According to PET-OMat-S (machine-learned potential), monoclinic ScS2 [P21/c, #14] has a volume of 18 Å³ per atom.